| crystal | space group | method | remark | result |
|---|---|---|---|---|
| TiRhIn | P4/mmm | DFT-r2SCAN | - | permittivity at 633 nm (ε1) 7.1; permittivity at 633 nm (ε2) 21 |
| Cu2PdAsSe4 | I-4 | DFT-r2SCAN | - | resistivity times mean free path along worst axis 22.7 ×10⁻¹⁶ Ω m² |
| Fe3V2Sb(PO4)6 | R3 | r²SCAN+U shifted to the HSE06 gap | - | calculated onset above band gap 0.02 eV; onset of direct absorption at 10 per μm 1.94 eV; direct absorption at 589 nm 4.8 per μm; efficiency of an ideal solar cell 0.5 μm thick by direct absorption 20.2 % |
| Ag2CuSnS4 | I-4 | DFT-r2SCAN | - | states at Fermi level with spin-orbit coupling 0.65 per eV per atom |
| CuMg3Sn2S8 | Imm2 | DFT-r2SCAN | - | states at the Fermi level 0.36 per eV per atom |
| tetragonal PbVO3 | - | r²SCAN+U | - | net moment 0.00 μB/atom |
| Al3S3I | Pnma | r²SCAN+rVV10 | - | volume 25.2 Å³/atom |
| LaRu2Ga5 | Immm | DFT-r2SCAN | - | width of hyperbolic range 0.00 eV; mean interband ε2 from 800 to 2500 nm 39 |
| Rb3CePm2Se6 | C2/m | r²SCAN+rVV10 | 4f levels left out | calculated band gap 0.88 eV |
| CsBiHgBr6 | P312 | r²SCAN+rVV10 | - | energy above hull 58 meV/atom; cohesive energy 2.42 eV/atom; density 4.66 g/cm³; formation energy with spin-orbit coupling -0.937 eV/atom |
| BaGa2O4 (barium gallate) | Cmc21 | DFT-r2SCAN | - | electrons per atom (filled shells, O 2p) 5.1; band centre from the valence band top (filled shells, O 2p) -1.52 eV |
| Ba2AlCrTe5 | Cmc21 | r²SCAN+rVV10 | - | electron mass (along a) 0.46 m_e; electron mass (along c) 0.77 m_e |